[DFT-HSE06] ZrPt6Zn5 (Cmmm), (010) surface, 18.0 Å film: computed VBM–CBM gap = 0.0 eV